crystal, space group, system, functional, remark, result, experiment
CsCu2Br3, No. 63, "(001) plane strained biaxially by -3.6%, remaining dimensions unchanged", DFT-PBE, -, one-third of the trace of the high-frequency dielectric tensor 3.716; long-wavelength index of refraction (isotropic average) 1.928, -
zincblende gallium nitride, -, "(001) plane strained biaxially by +2.4%, remaining dimensions unchanged", PBE+D3(BJ)-ATM, doubtful, one-third of the trace of the high-frequency dielectric tensor 6.376, "unstrained GaN (zincblende, F-43m): electronic permittivity = 5.3 (300 K)"
YGaN2, No. 156, +1.2% equibiaxial strain in (0001), DFT-PBEsol, doubtful, one-third of the trace of the high-frequency dielectric tensor 7.502, -
HZO (HfZrO4), No. 115, "ε = +1.6% along [110], all other strain components zero", DFT-PBE, -, one-third of the trace of the high-frequency dielectric tensor 5.264; long-wavelength index of refraction (isotropic average) 2.294, -
InAl2PAs2, No. 44, +2.4% equibiaxial strain in (010), DFT-PBE, doubtful, one-third of the trace of the high-frequency dielectric tensor 10.74; long-wavelength index of refraction (isotropic average) 3.278, -
Rb4Br3Cl, Im-3m, -, DFT (LDA), -, one-third of the trace of the high-frequency dielectric tensor 2.973; long-wavelength index of refraction (isotropic average) 1.724; refractive index difference n_e − n_o 0.000, -
hafnium(IV) nitride (Hf3N4), No. 220, -, DFT-r2SCAN, -, one-third of the trace of the high-frequency dielectric tensor 6.007; long-wavelength index of refraction (isotropic average) 2.451; refractive index difference n_e − n_o 0.000, -
alpha-LiAlO2, R-3m, -, DFT-r2SCAN, -, one-third of the trace of the high-frequency dielectric tensor 2.918, -
GaAlAs2, No. 115, -4.5% equibiaxial strain in (001), DFT-PBEsol, doubtful, one-third of the trace of the high-frequency dielectric tensor 11.47, -
SnGeO4, No. 65, uniaxial [010] strain of +0.75%, DFT-PBE, doubtful, one-third of the trace of the high-frequency dielectric tensor 4.902, -
InGaN2, No. 166, -, DFT-r2SCAN, doubtful, one-third of the trace of the high-frequency dielectric tensor 8.310; long-wavelength index of refraction (isotropic average) 2.883, -
InGa3N4, No. 6, uniaxial [010] strain of -1%, DFT-PBE, doubtful, one-third of the trace of the high-frequency dielectric tensor 7.604; long-wavelength index of refraction (isotropic average) 2.757, -